Calculated properties

Crystal	Space group	Theory	Result
Na2FeInO4	P2/m, no. 10	DFT (r2SCAN)	cell volume per atom 11 Å³ per atom
CdXe2Br2	P-3m1	rev-vdW-DF2	ΔH_f -0.6 eV per atom
SrPtTl2	Cmcm, no. 63	DFT-PBE	net spin moment 0.0 μ_B/atom
B2 NiGa	Pm-3m	r2SCAN+rVV10	net spin moment 0.0 μ_B/atom